crystal  system  theory  remark  desorption energy of the gas-phase product [eV]
α-quartz SiO2(0001) with 9.7 geminal silanols per nm²  etch step (*O)SiF3 + FNO(g) → *ONO + SiF4(g) (FNO breaking the last Si-O back bond; once the site has reacted with 1 HF), 1.44 nm² cell  HSE06-D3(BJ)//r²SCAN+rVV10 with a CCSD(T) cluster correction  not checked against measurements; a better way to the gas may need less  0.41